compound	symmetry	system	method	remark	result	expt.
HfO2/SiO2 on Si(110)	-	Hf atom (bonded to 5 O at 2.02 to 2.11 Å; 3.3 Å from the defect's centre; 3.5 Å into the amorphous HfO2 from the SiO2/HfO2 interface nearest the channel's lower face) at interstitial H (charge +1; 5.2 Å into the amorphous HfO2 from the SiO2/HfO2 interface nearest the channel's lower face) in a stack	r2SCAN ΔSCF on HSE06 geometries	atoms' shifts narrowly missed their lab check; one small model of the interface; includes a wider rearrangement of the stack; a final state kept from drawing electrons into an empty level; the frozen core made Hf's shifts 21% too large in test molecules	ΔE$_B$(Hf 4f) referenced to the average line position inside the a-HfO$_2$ layer without the defect 0.33 eV	-
amorphous SiBCN network in which 8% of the atoms are hydrogen (simulation cell Si$_{28}$B$_{24}$N$_{54}$C$_8$H$_{10}$)	-	reaction B-C + CH3OH → B-OCH3 + H-C of one molecule with one B-C bond, attack at B with 2 N and 1 C nearest neighbors, breaking a typical 1.6 Å bond to C, which has 4 B neighbors and bond angles of 108°, 118° and 119° with that bond	transition-state theory on r2SCAN+rVV10	not checked against measurements; the glass is a bond-switching model; no tunnelling or back reaction	lg A at 25 °C (prefactor A in s⁻¹, incl. ZPVE contribution) 11.8; lg A at 400 °C (prefactor A in s⁻¹, incl. ZPVE contribution) 10.8; lg A at 900 °C (prefactor A in s⁻¹, incl. ZPVE contribution) 10.4	-
amorphous In-Ga oxide (In:Ga = 1:2)	-	O atom (bonded to 3 Ga; 3.16 Å from the defect) at an O vacancy with two H 3.5 and 4.1 Å away (charge 0; as two H on metals; the missing O was bonded to 1 In and 2 Ga; the metals nearest to the vacant site are Ga at 2.0 Å, In at 2.0 Å, Ga at 2.3 Å, In at 3.0 Å and In at 3.5 Å)	HSE06 on r2SCAN geometries	such values missed their lab check; a learned potential made the glass	¹⁷O quadrupole coupling C_Q (eQV_zz/h) 3.91 MHz	-
hafnon (HfSiO$_4$)	-	Ag dopant on a Hf site	G₀W₀@r2SCAN + r2SCAN relaxation energies	less sure for a partly filled d or f shell; the host's gap may be too narrow; not converged with the cell's size; not checked against measurements	(-2/-3) thermodynamic transition level above the valence band edge 4.39 eV	-
vapor-phase oxidative addition (OA) step Ru(C$_6$H$_6$) + HF → RuH(C$_6$H$_6$)F	-	-	CCSD(T)//ωB97X-D3(BJ) (ωB97X-V for some structures)	the same calculation in ωB97M-V missed its lab check on activation energies; its basis overbinds saddles with such heavy atoms, so the barrier is probably too low	enthalpy of activation at 298 K (triplet pathway, from separated reactants) 33.5 kJ mol⁻¹	-
zinc-blende ZnS	F$\bar{4}$3m	Sc dopant on a Zn site	hybrid DFT (HSE06)	less sure for a partly filled d or f shell; the host's gap may be too narrow; this method missed its lab check	(+1/0) thermodynamic transition level above the valence band edge 3.05 eV; (+1/0) thermodynamic transition level below the conduction band edge 0.33 eV	ZnS (phase not stated): defect level below the conduction band = 0.35 eV (for Sc, donor, on Zn site), defect level below the conduction band = 0.35 eV (for Sc, donor, Zn site)
interstitial O near the a-HfO$_2$/a-InGa$_3$Zn$_2$O$_8$ interface	-	interface 2, 0.0 Å deep in a-HfO$_2$, charge +2 bonded to 2 O, charge -2 bonded to 2 Hf + 1 In + 1 Zn	TASK	one site in one model; the glass itself may hold the carrier; includes a wider rearrangement of the stack; the defect moves or rebonds away from this site; not converged with the cell's size; the same calculation in HSE06 missed its lab check	E$_t$ − E$_v$ (0/-2), a-InGa$_3$Zn$_2$O$_8$ 0.66 eV	-
diamond cubic Si	Fd$\bar{3}$m	Cr–Zn defect pair (Cr$_{\mathrm{i}}$–Zn$_{\mathrm{Si}}$), q = -1, S = 5/2, approximately C_3v symmetry	PBEsol on HSE06 geometries	-	N↑ − N↓ summed over all Cr atoms 3.03 electrons; N↑ − N↓ summed over all Si atoms 1.91 electrons; N↑ − N↓ summed over all Zn atoms 0.06 electrons	-
TaC	Fm$\bar{3}$m	-	PBEsol on rescaled r2SCAN geometries	not checked against measurements	bulk ballistic conductance per unit area along [011] at 300 K 1.08 ×10¹⁵ S/m²	-
Aurivillius-phase SrBi2Ta2O9	Cmc21	Er on Sr's site	HSE06 + a hydrogenic model with r2SCAN's band mass	the host's gap is unsure; this method missed its lab check; 4f levels left out	(+1/0) thermodynamic transition level above the valence band edge 3.76 eV; (+1/0) thermodynamic transition level below the conduction band edge 0.00 eV	-
AlAs	F$\bar{4}$3m	(111) biaxial tension, equal in-plane strains, zero out-of-plane normal stress	DFT (r2SCAN)	-	stored elastic energy when biaxially strained by 0.8% 1.6 meV/atom; stored elastic energy when biaxially strained by 2% 9.6 meV/atom; stored elastic energy when biaxially strained by 4% 36.6 meV/atom; stored elastic energy when biaxially strained by 6% 78.9 meV/atom; stored elastic energy when biaxially strained by 8% 134.0 meV/atom; stored elastic energy when biaxially strained by 10% 199.7 meV/atom	-
HCHO adsorbed on Al/Cu-terminated θ-CuAl2(101)	-	-	optB88-vdW//rev-vdW-DF2	the same calculation in rev-vdW-DF2 missed its lab check	energy of adsorption (negative = exothermic) -1.69 eV; ΔE$_f$ (vs. CH$_4$(g), H$_2$O(g), H$_2$(g)) 0.58 eV	-